Computed values

Formula	Space group	Case	Method	Remark	Result
Li2TlCl3 (lithium thallium chloride)	-	(010) thin film, ~8 Å thick, indexed on the ordered crystal's axes, outermost Tl replaced by Rb	HSE06	-	computed direct band gap 5.316 eV
MnGaGe (manganese gallium germanide)	P4/nmm	Hg substitutional on Ga (Hg_Ga), 1 in every 8 substituted	LDA	doubtful: it includes the strain energy of another functional's geometry	substitutional energy 1.56 eV